Calculated properties

r2SCAN run on Zr3SnO8 (P-43m) finished: minimum optical phonon frequency ω_min at the Γ point (imaginary modes negative) = 116.3 cm-1, orientation-averaged phonon thermal conductivity at 300 K = 4.284 W m-1 K-1, direction-averaged lattice contribution to the thermal conductivity at 300 K with every element isotopically pure = 4.304 W m-1 K-1
GAM run on Co2AlGe (cobalt aluminum germanide) (P4/mmm, #123), using the Co2AlSi cell parameters finished: minimum optical phonon frequency ω_min at the Γ point (imaginary modes negative) = 178.3 cm-1
MACE-MPA-0 (machine-learned potential) run on Mo-W-Ru compound Mo4WRu3 (P4/mmm, #123) finished: minimum optical phonon frequency ω_min at the Γ point (imaginary modes negative) = -60.52 cm-1
HSE06 run on Ir-In compound IrIn6 (P4/mmm, #123), external pressure of 4 GPa finished: minimum optical phonon frequency ω_min at the Γ point (imaginary modes negative) = 38.95 cm-1